Computed values

At the DFT-r2SCAN level, NiPtCuAl (Pmmm) (on the lattice of AgPtCuAl) shows a N(E) within ~0.2 eV of E_F of 0.295 states/eV per atom, a mean magnitude of the group velocity on the Fermi surface of 4.359 10⁵ m/s and a maximum local spin moment of 0.000 μ_B.
According to DFT-r2SCAN, BSi2P (I-42d) has a lowest q = 0 optical phonon frequency ν_opt (minus sign if imaginary) of 217.0 cm-1.
At the DFT (LDA) level, Mg2Pt6C (Fm-3m) shows a N(E) within ~0.2 eV of E_F of 0.131 states/eV per atom.
At the mBEEF level, Ca3Ag2Ga (P4/mmm) shows a calculated E_g of 0.0 eV.
According to DFT-PBEsol, Ga2S5 (I4/m) (remark: without LO-TO splitting) has a highest-frequency Γ mode without LO–TO splitting of 416 cm-1.
At the DFT-r2SCAN level, ruthenium dioxide (P42/mnm) ((110)-plane biaxial strain: +1.5%) (remark: without LO-TO splitting) shows a highest-frequency Γ mode without LO–TO splitting of 696 cm-1. In the lab, unstrained RuO2 (rutile, P42/mnm) shows a highest zone-centre phonon of 716 cm⁻¹ (single crystal, B2g, highest of Raman-active modes only, Raman scattering).
According to DFT-r2SCAN, ZrFeRhGa (F-43m) (+0.75% biaxial strain in the (001) plane) has a N(E) within ~0.2 eV of E_F of 0.100 states/eV per atom, an energy relative to the unstrained structure of 1.726 meV atom⁻¹ and a mean in-plane stress (negative in compression) of 2.518 GPa.
According to HISS, MnNi5 (Cmmm) (+2.25% shear strain between [100] and [010]) (remark: doubtful) has an energy relative to the unstrained structure of -28.50 meV atom⁻¹ and a shear stress of -0.570 GPa.